First-principles data

Q: What does DFT-r2SCAN give for gamma-MoNi<sub>3</sub>?
A: The density ρ is 9.79 g cm⁻³, the energy above the lowest-energy combination of other phases is -15 meV/atom, the E<sub>coh</sub> is 4.95 eV/atom and the DOS at the Fermi level is 0.75 per eV per atom.

Task: estimate the DFT-r2SCAN result for Na<sub>3</sub>Ag<sub>3</sub>Ga<sub>8</sub> in Immm.
Answer: density ρ 5.88 g cm⁻³, energy above the lowest-energy combination of other phases 13 meV/atom, E<sub>coh</sub> 2.61 eV/atom and DOS at the Fermi level 0.29 per eV per atom

Q: What does DFT-r2SCAN give for TaGa in Cmmm?
A: The density ρ is 12.73 g cm⁻³, the E<sub>coh</sub> is 5.57 eV/atom and the DOS at the Fermi level is 0.38 per eV per atom.

Measurements on BiOF (P4/nmm) find a density of 9.21 g/cm³ (zavaritskite, from X-ray cell).
Task: estimate the DFT-r2SCAN result for zavaritskite (bismuth oxyfluoride) in P4/nmm.
Answer: density ρ 9.31 g cm⁻³, energy above the lowest-energy combination of other phases -23 meV/atom and E<sub>coh</sub> 3.94 eV/atom

Q: What does DFT-r2SCAN give for SrAlGe in P-6m2?
A: The density ρ is 4.08 g cm⁻³, the energy above the lowest-energy combination of other phases is -2 meV/atom, the E<sub>coh</sub> is 3.65 eV/atom and the DOS at the Fermi level is 0.39 per eV per atom.

Q: What does DFT-r2SCAN give for Y<sub>2</sub>OsC<sub>2</sub> in Pnma?
A: The density ρ is 8.04 g cm⁻³, the energy above the lowest-energy combination of other phases is -23 meV/atom, the E<sub>coh</sub> is 6.81 eV/atom and the DOS at the Fermi level is 0.49 per eV per atom.

Task: estimate the DFT-r2SCAN result for Sc<sub>2</sub>In<sub>2</sub>N in R-3m.
Answer: density ρ 5.83 g cm⁻³, energy above the lowest-energy combination of other phases 105 meV/atom, E<sub>coh</sub> 4.58 eV/atom and DOS at the Fermi level 0.57 per eV per atom

Q: What does DFT-PBEsol give for HfNbN in P4/nmm?
A: The density ρ is 11.45 g cm⁻³, the energy above the lowest-energy combination of other phases is 52 meV/atom and the DOS at the Fermi level is 0.47 per eV per atom.